First-principles data

Formula; Space group; Case; Theory; Calculated energy gap [eV]
SnPb2SeTe2(100) surface; Imm2, No. 44; film thickness 4.4 Å; PBE; 0.9